crystal & system & theory & remark & result \\
\hline
low-density a-InGaZnO$_{4}$ (ρ = 5.24 g/cm³) & O atom (bonded to 1 In and 2 Zn; 2.80 Å from the defect) at interstitial H (charge -1; as H on metal; nearest metals Zn at 1.8 Å, In at 1.9 Å, Zn at 2.7 Å, Ga at 2.7 Å and In at 2.8 Å) & r2SCAN meta-GGA & such values missed their lab check; a learned potential made the glass; usually not the lowest form at this charge; includes a lasting rearrangement of the glass & nuclear quadrupole coupling constant C_Q of ¹⁷O 4.55 MHz; asymmetry parameter η of the electric field gradient tensor 0.21 \\
amorphous oxide of Ga and Zn in the atomic ratio 1:1 & O atom (bonded to 2 Ga and 2 Zn; 2.74 Å from the defect) at interstitial H (charge -1; as a hydroxyl; nearest metals Ga at 2.4 Å, Ga at 2.5 Å, Zn at 2.5 Å, Ga at 2.7 Å and Ga at 2.9 Å) & r2SCAN meta-GGA & such values missed their lab check; a learned potential made the glass; metals trap two of the electrons, and in HSE06 such forms are almost never as stable as charge +1; includes a lasting rearrangement of the glass & nuclear quadrupole coupling constant C_Q of ¹⁷O -2.91 MHz; asymmetry parameter η of the electric field gradient tensor 0.77 \\
amorphous oxide of In and Ga in the atomic ratio 3:1 & O atom (bonded to 3 In; 2.76 Å from the defect) at an O vacancy holding one H (charge +1; as H on metal; the missing O was bonded to 3 In; nearest metals In at 2.0 Å, In at 2.1 Å, In at 2.2 Å, In at 3.7 Å and In at 3.7 Å) & LAK on r²SCAN geometries & such values missed their lab check; a learned potential made the glass & nuclear quadrupole coupling constant C_Q of ¹⁷O 5.68 MHz \\
amorphous In-Ga-Zn oxide (In:Ga:Zn = 4:2:3) & O atom (bonded to 1 In, 1 Ga and 1 Zn; 3.99 Å from the defect) at interstitial H (charge +1; as a hydroxyl; nearest metals Zn at 2.5 Å, Zn at 2.5 Å, In at 2.5 Å, Ga at 2.8 Å and Ga at 2.8 Å) & r2SCAN meta-GGA & such values missed their lab check; a learned potential made the glass & nuclear quadrupole coupling constant C_Q of ¹⁷O 4.62 MHz; asymmetry parameter η of the electric field gradient tensor 0.42 \\
amorphous oxide of In and Zn in the atomic ratio 1:2 & O atom (bonded to 1 In and 3 Zn at 1.96 to 2.11 Å), non-defective cell, melt-quench realization 1 & LAK on r²SCAN geometries & such values missed their lab check; a learned potential made the glass & nuclear quadrupole coupling constant C_Q of ¹⁷O -1.68 MHz \\
amorphous oxide of Ga and Zn in the atomic ratio 2:1 & O atom (bonded to 1 Ga and 2 Zn; 3.49 Å from the defect) at interstitial H (charge -1; as a hydroxyl; nearest metals Ga at 2.5 Å, Ga at 2.5 Å, Zn at 2.9 Å, Ga at 3.0 Å and Ga at 3.2 Å) & LAK on r²SCAN geometries & such values missed their lab check; a learned potential made the glass; metals trap two of the electrons, and in HSE06 such forms are almost never as stable as charge +1; includes a lasting rearrangement of the glass; the sign means little, as η is near 1 & nuclear quadrupole coupling constant C_Q of ¹⁷O 4.08 MHz \\
amorphous oxide of Ga and Zn in the atomic ratio 1:5 & O atom (bonded to 1 Ga and 3 Zn; 3.28 Å from the defect) at an O vacancy (charge 0; the missing O was bonded to 4 Zn; nearest metals Zn at 1.4 Å, Zn at 1.9 Å, Zn at 1.9 Å, Ga at 3.3 Å and Zn at 3.5 Å) & HSE06 on r²SCAN geometries & such values missed their lab check; a learned potential made the glass & nuclear quadrupole coupling constant C_Q of ¹⁷O 2.47 MHz \\
amorphous In-Ga-Zn-O (In:Ga:Zn = 1:2:1) & O atom (bonded to 2 In and 1 Ga at 1.86 to 2.13 Å) (the lower in coupling of 2 such), non-defective cell, melt-quench realization 4 & LAK on r²SCAN geometries & such values missed their lab check; a learned potential made the glass & nuclear quadrupole coupling constant C_Q of ¹⁷O 4.18 MHz \\
amorphous oxide of In and Ga in the atomic ratio 1:2 & O atom (bonded to 1 In and 2 Ga; 3.99 Å from the defect) at an O vacancy holding one H (charge -1; as H on metal; the missing O was bonded to 4 Ga; nearest metals Ga at 1.7 Å, Ga at 2.0 Å, Ga at 2.2 Å, Ga at 2.2 Å and Ga at 3.3 Å) & HSE06 on r²SCAN geometries & such values missed their lab check; a learned potential made the glass; it may ionize in a larger cell; metals trap two of the electrons, and in HSE06 such forms are almost never as stable as charge +1 & nuclear quadrupole coupling constant C_Q of ¹⁷O 4.97 MHz \\
amorphous In-Ga-Zn-O (In:Ga:Zn = 3:1:1) & O atom (bonded to 1 In and 2 Ga; 3.19 Å from the defect) at an O vacancy holding one H (charge -1; as H on metal; the missing O was bonded to 3 In and 1 Ga; nearest metals Ga at 1.7 Å, In at 2.4 Å, In at 2.6 Å, In at 2.9 Å and In at 3.4 Å) & LAK on r²SCAN geometries & such values missed their lab check; a learned potential made the glass; it may ionize in a larger cell; metals trap two of the electrons, and in HSE06 such forms are almost never as stable as charge +1; includes a lasting rearrangement of the glass & nuclear quadrupole coupling constant C_Q of ¹⁷O 4.65 MHz \\
amorphous In-Ga-Zn-O (In:Ga:Zn = 3:1:2) & O atom (bonded to 1 In and 2 Zn; 3.05 Å from the defect) at an O vacancy holding two H (charge 0; as two H on metals; the missing O was bonded to 1 In, 1 Ga and 2 Zn; nearest metals Zn at 1.9 Å, Ga at 1.9 Å, Zn at 2.2 Å, In at 2.8 Å and Ga at 3.4 Å) & LAK on r²SCAN geometries & such values missed their lab check; a learned potential made the glass & nuclear quadrupole coupling constant C_Q of ¹⁷O 4.04 MHz \\
amorphous oxide of In and Zn in the atomic ratio 5:1 & O atom (bonded to 1 In and 2 Zn; 2.85 Å from the defect) at interstitial H (charge -1; as H on metal; nearest metals In at 1.9 Å, In at 2.3 Å, Zn at 2.6 Å, Zn at 2.9 Å and In at 3.2 Å) & HSE06 on r²SCAN geometries & such values missed their lab check; a learned potential made the glass; usually not the lowest form at this charge & nuclear quadrupole coupling constant C_Q of ¹⁷O 4.98 MHz \\
amorphous oxide of In and Ga in the atomic ratio 2:1 & O atom (bonded to 3 In and 1 Ga; 2.56 Å from the defect) at an O vacancy (charge 0; the missing O was bonded to 4 In; nearest metals In at 1.9 Å, In at 2.1 Å, In at 2.2 Å, In at 2.6 Å and In at 3.6 Å) & r2SCAN meta-GGA & such values missed their lab check; a learned potential made the glass; it may ionize in a larger cell & nuclear quadrupole coupling constant C_Q of ¹⁷O 2.28 MHz; asymmetry parameter η of the electric field gradient tensor 0.17 \\
amorphous oxide of In and Ga in the atomic ratio 1:1 & O atom (bonded to 2 In and 1 Ga; 3.00 Å from the defect) at an O vacancy holding one H (charge +1; as H on metal; the missing O was bonded to 2 In and 2 Ga; nearest metals In at 2.2 Å, Ga at 2.4 Å, Ga at 2.4 Å, In at 2.8 Å and Ga at 3.4 Å) & HSE06 on r²SCAN geometries & such values missed their lab check; a learned potential made the glass & nuclear quadrupole coupling constant C_Q of ¹⁷O 6.25 MHz \\
amorphous In-Ga-Zn-O (In:Ga:Zn = 3:2:1) & O atom (bonded to 1 In, 1 Ga and 1 Zn; 2.53 Å from the defect) at an O vacancy holding one H (charge -1; as H on metal; the missing O was bonded to 2 In and 1 Zn; nearest metals In at 2.0 Å, Zn at 2.3 Å, In at 2.5 Å, Ga at 2.8 Å and Ga at 3.4 Å) & LAK on r²SCAN geometries & such values missed their lab check; a learned potential made the glass; it may ionize in a larger cell; metals trap two of the electrons, and in HSE06 such forms are almost never as stable as charge +1 & nuclear quadrupole coupling constant C_Q of ¹⁷O 5.09 MHz \\
amorphous-phase Ga$_{2}$O$_{3}$ & O atom (bonded to 3 Ga at 1.85 to 1.96 Å), non-defective cell, melt-quench realization 4 & LAK on r²SCAN geometries & such values missed their lab check; a learned potential made the glass & nuclear quadrupole coupling constant C_Q of ¹⁷O 5.63 MHz \\